We ran r2SCAN on HSE06 geometries on the N_O–Na_Mg pair in magnesium oxide (0 charge state, total spin 1, close to C2v) (remark: such values missed their lab check; not corrected for spin contamination) and found that its electron spin dipole-dipole part of the fine-structure parameter D is 37984 MHz and its unsigned ZFS E value (electron spin dipolar term only) is 177 MHz.
When the V_Si–Li_i pair in silicon (net charge +1, S = 1 spin state, roughly trigonal (C_3v)) is calculated with HSE06 (remark: such values missed their lab check; not corrected for spin contamination), the electron spin dipole-dipole part of the fine-structure parameter D is 1676 MHz and the unsigned ZFS E value (electron spin dipolar term only) is 0.00 MHz.
When the Sc_Ga–N_i pair in gallium nitride (charge q = +1, electron spin 1, symmetry ≈ Cs) is calculated with DD-PBE0 on HSE06 geometries (remark: such values missed their lab check; not corrected for spin contamination; values under 150 MHz may be the supercell's), the electron spin dipole-dipole part of the fine-structure parameter D is 17985 MHz and the unsigned ZFS E value (electron spin dipolar term only) is 122 MHz.
When the N_O–V_Y pair in cubic yttrium oxide (spin-1 defect with charge 0, at the yttrium site surrounded by 6 oxygen atoms at an average of 2.28 Å, symmetry close to C1) is calculated with HSE06 (remark: such values missed their lab check; not corrected for spin contamination), the electron spin dipole-dipole part of the fine-structure parameter D is 37698 MHz and the unsigned ZFS E value (electron spin dipolar term only) is 211 MHz.